When V_In⁰ (site 4 of 4) in In4 N3 P1 (P3m1, trigonal) (32-atom supercell) is calculated with r2SCAN, the mean outward shift of the defect site's first shell of neighbours is 0.263 Å and the largest shift of a host atom is 0.621 Å. When Zn substituting for Tl (site 1 of 2) in RbScTl2Cl6 (R3) (25% Zn) is calculated with PBEsol, the mean distance from the doped site to its 6 nearest neighbours is 2.905 Å and the change in volume per atom is -9.722 %. We ran HSE06 on the (001) surface of BiF2Cl (Cmcm) (14.3 Å film) and found that its theoretical smallest direct gap is 4.627 eV. When Al1 Fe2 Hf1 (P4/mmm, tetragonal) is calculated with PBEsol, the bulk modulus is 183 GPa. We ran HSE06 on a neutral H vacancy (6-fold site) in a sheet of LaH2Cl (72-atom cell) and found that its ionization energy is 5.00 eV. We ran PBEsol on Au1 C2 Si1 Ta4 (11-20) (P-6m2, hexagonal) (4.8 Å thick) and found that its density of states within about 0.2 eV of the Fermi level is 0.499 states/eV per atom. When a neutral Ta vacancy in Hf3TaN4 (Pmm2) (32-atom cell) is calculated with r2SCAN, the density of states within about 0.4 eV of the Fermi level is 0.267 states/eV per atom. When Ge5 S2 Se2 Te1 (010) (Cm, monoclinic) (7.8 Å thick) is calculated with r2SCAN (remark: doubtful: it includes the strain energy of another functional's geometry), the surface energy is 0.14 J/m2. When the (11-20) surface of NiCuAl3 (R3m) (6.9 Å film) is calculated with mBEEF (remark: doubtful: it includes the strain energy of another functional's geometry), the surface energy is 1.40 J/m2. We ran PBEsol on N_i⁰ in Ca3 N1 Te1 (Pm-3m, cubic) (pure-element reservoirs, 40-atom supercell) and found that its formation energy is -0.81 eV. We ran LDA on Cu3 Si1 (0001) (P63/mmc, hexagonal) (6.1 Å thick) (remark: doubtful: it includes the strain energy of another functional's geometry) and found that its surface energy is 1.52 J/m2. We ran HSE06 on PdSnSe2 (R-3m) (remark: doubtful: it includes the strain energy of another functional's geometry) and found that its formation energy is -0.32 eV/atom.